DFT results

r2SCAN + SOC gives TlInP2Se6 [P-1, triclinic] a magnitude of the valence-band spin splitting of 0.00 meV, a valence-band spin-splitting strength αv of 0.00 eV Å, a magnitude of the conduction-band spin splitting of 0.00 meV and a CB spin-splitting coefficient α of 0.00 eV Å.
r2SCAN + SOC gives teepleite (Na2[B(OH)4]Cl) a magnitude of the valence-band spin splitting of 0.00 meV, a valence-band spin-splitting strength αv of 0.00 eV Å, a magnitude of the conduction-band spin splitting of 0.00 meV and a CB spin-splitting coefficient α of 0.00 eV Å.
r2SCAN + SOC predicts that thionyl fluoride (SOF2) [P2_1/c, monoclinic] has a magnitude of the valence-band spin splitting of 0.00 meV, a valence-band spin-splitting strength αv of 0.00 eV Å, a magnitude of the conduction-band spin splitting of 0.00 meV and a CB spin-splitting coefficient α of 0.00 eV Å.
r2SCAN + SOC gives SrLaMgTaO6 [F-43m, cubic] a magnitude of the valence-band spin splitting of 0.00 meV, a magnitude of the conduction-band spin splitting of 0.00 meV and a CB spin-splitting coefficient α of 0.06 eV Å.
r2SCAN + SOC gives C12H12FN5O3 [P-1] a magnitude of the valence-band spin splitting of 0.00 meV, a valence-band spin-splitting strength αv of 0.00 eV Å, a magnitude of the conduction-band spin splitting of 0.00 meV and a CB spin-splitting coefficient α of 0.00 eV Å.
r2SCAN + SOC predicts that Na2Mo3Te3O16 [C2, monoclinic] has a magnitude of the valence-band spin splitting of 0.00 meV and a magnitude of the conduction-band spin splitting of 66 meV.
r2SCAN + SOC gives Rb2MgSnSe4 [I-42m, tetragonal] a magnitude of the valence-band spin splitting of 0.00 meV and a magnitude of the conduction-band spin splitting of 0.00 meV.
r2SCAN + SOC predicts that C28H16Cu2FeN12 [P-1] has a magnitude of the valence-band spin splitting of 0.00 meV, a valence-band spin-splitting strength αv of 0.00 eV Å, a magnitude of the conduction-band spin splitting of 0.00 meV and a CB spin-splitting coefficient α of 0.00 eV Å.
r2SCAN + SOC predicts that Hg3Nb2(SO4)F10 [Fdd2, orthorhombic] has a magnitude of the valence-band spin splitting of 0.00 meV, a magnitude of the conduction-band spin splitting of 0.00 meV and a CB spin-splitting coefficient α of 0.08 eV Å.
r2SCAN + SOC gives CsHfPS5 [P-1] a magnitude of the valence-band spin splitting of 0.00 meV, a valence-band spin-splitting strength αv of 0.00 eV Å, a magnitude of the conduction-band spin splitting of 0.00 meV and a CB spin-splitting coefficient α of 0.00 eV Å.
r2SCAN + SOC gives ZrTe2S6 [C2/m, monoclinic] a magnitude of the valence-band spin splitting of 0.00 meV, a valence-band spin-splitting strength αv of 0.00 eV Å, a magnitude of the conduction-band spin splitting of 0.00 meV and a CB spin-splitting coefficient α of 0.00 eV Å.
r2SCAN + SOC gives KAcSiS4 [P2_1/m, monoclinic] a magnitude of the valence-band spin splitting of 0.00 meV, a valence-band spin-splitting strength αv of 0.00 eV Å, a magnitude of the conduction-band spin splitting of 0.00 meV and a CB spin-splitting coefficient α of 0.00 eV Å.
r2SCAN + SOC gives Na2In2SnSe6 [C2/m, monoclinic] a magnitude of the valence-band spin splitting of 0.00 meV, a valence-band spin-splitting strength αv of 0.00 eV Å, a magnitude of the conduction-band spin splitting of 0.00 meV and a CB spin-splitting coefficient α of 0.00 eV Å.
r2SCAN + SOC gives BaCu2SnSeS3 [P1] a magnitude of the valence-band spin splitting of 0.00 meV, a valence-band spin-splitting strength αv of 0.13 eV Å, a magnitude of the conduction-band spin splitting of 0.00 meV and a CB spin-splitting coefficient α of 0.13 eV Å.
r2SCAN + SOC gives C7H6Br2N4Zn [P2_1/c, monoclinic] a magnitude of the valence-band spin splitting of 0.00 meV, a valence-band spin-splitting strength αv of 0.00 eV Å, a magnitude of the conduction-band spin splitting of 0.00 meV and a CB spin-splitting coefficient α of 0.00 eV Å.
r2SCAN + SOC gives PbHg2UO6 [R-3] a magnitude of the valence-band spin splitting of 0.00 meV, a valence-band spin-splitting strength αv of 0.00 eV Å, a magnitude of the conduction-band spin splitting of 0.00 meV and a CB spin-splitting coefficient α of 0.00 eV Å.
r2SCAN + SOC gives CaCd2Cl6 [R3, rhombohedral] a magnitude of the valence-band spin splitting of 21 meV and a magnitude of the conduction-band spin splitting of 0.00 meV.
r2SCAN + SOC gives In2ZrI4Cl2 [C2/m] a magnitude of the valence-band spin splitting of 0.00 meV, a valence-band spin-splitting strength αv of 0.00 eV Å, a magnitude of the conduction-band spin splitting of 0.00 meV and a CB spin-splitting coefficient α of 0.00 eV Å.
r2SCAN + SOC gives FrMgAlF6 [Imma, orthorhombic] a magnitude of the valence-band spin splitting of 0.00 meV, a valence-band spin-splitting strength αv of 0.00 eV Å, a magnitude of the conduction-band spin splitting of 0.00 meV and a CB spin-splitting coefficient α of 0.00 eV Å.
r2SCAN + SOC predicts that Rb2Te3 [Immm, orthorhombic] has a magnitude of the valence-band spin splitting of 0.00 meV, a valence-band spin-splitting strength αv of 0.00 eV Å, a magnitude of the conduction-band spin splitting of 0.00 meV and a CB spin-splitting coefficient α of 0.00 eV Å.
r2SCAN + SOC predicts that RbZn2(HPO4)(PO4) [P-1, triclinic] has a magnitude of the valence-band spin splitting of 0.00 meV, a valence-band spin-splitting strength αv of 0.00 eV Å, a magnitude of the conduction-band spin splitting of 0.00 meV and a CB spin-splitting coefficient α of 0.00 eV Å.
r2SCAN + SOC predicts that RbNaSb2O4 [C2] has a magnitude of the valence-band spin splitting of 0.00 meV and a magnitude of the conduction-band spin splitting of 10 meV.
r2SCAN + SOC gives C7H11NO5 [P-1] a magnitude of the valence-band spin splitting of 0.00 meV, a valence-band spin-splitting strength αv of 0.00 eV Å, a magnitude of the conduction-band spin splitting of 0.00 meV and a CB spin-splitting coefficient α of 0.00 eV Å.
r2SCAN + SOC gives Lu(SeO3)F [P2_1/m, monoclinic] a magnitude of the valence-band spin splitting of 0.00 meV, a valence-band spin-splitting strength αv of 0.00 eV Å, a magnitude of the conduction-band spin splitting of 0.00 meV and a CB spin-splitting coefficient α of 0.00 eV Å.
r2SCAN + SOC gives CaGeF6 [P312, trigonal] a magnitude of the valence-band spin splitting of 2 meV and a magnitude of the conduction-band spin splitting of 0.00 meV.
r2SCAN + SOC gives CaNiF6 [R-3, rhombohedral] a magnitude of the valence-band spin splitting of 0.00 meV, a valence-band spin-splitting strength αv of 0.00 eV Å, a magnitude of the conduction-band spin splitting of 0.00 meV and a CB spin-splitting coefficient α of 0.00 eV Å.
r2SCAN + SOC predicts that SrYON [Pbcm] has a magnitude of the valence-band spin splitting of 0.00 meV, a valence-band spin-splitting strength αv of 0.00 eV Å, a magnitude of the conduction-band spin splitting of 0.00 meV and a CB spin-splitting coefficient α of 0.00 eV Å.
r2SCAN + SOC predicts that scandium vanadate (ScVO4) [C2/m, monoclinic] has a magnitude of the valence-band spin splitting of 0.00 meV, a valence-band spin-splitting strength αv of 0.00 eV Å, a magnitude of the conduction-band spin splitting of 0.00 meV and a CB spin-splitting coefficient α of 0.00 eV Å.
r2SCAN + SOC predicts that calcium nitride chloride (Ca2NCl) [R-3m, rhombohedral] has a magnitude of the valence-band spin splitting of 0.00 meV, a valence-band spin-splitting strength αv of 0.00 eV Å, a magnitude of the conduction-band spin splitting of 0.00 meV and a CB spin-splitting coefficient α of 0.00 eV Å.
r2SCAN + SOC gives RbK3Mo2O8 [P-3m1] a magnitude of the valence-band spin splitting of 0.00 meV, a valence-band spin-splitting strength αv of 0.00 eV Å, a magnitude of the conduction-band spin splitting of 0.00 meV and a CB spin-splitting coefficient α of 0.00 eV Å.
r2SCAN + SOC predicts that NaLa(CO3)2 [Pmc2_1, orthorhombic] has a magnitude of the valence-band spin splitting of 0.00 meV and a magnitude of the conduction-band spin splitting of 0.00 meV.
r2SCAN + SOC gives K2BiMoO4(PO4) [Ibca, orthorhombic] a magnitude of the valence-band spin splitting of 0.00 meV, a valence-band spin-splitting strength αv of 0.00 eV Å, a magnitude of the conduction-band spin splitting of 0.00 meV and a CB spin-splitting coefficient α of 0.00 eV Å.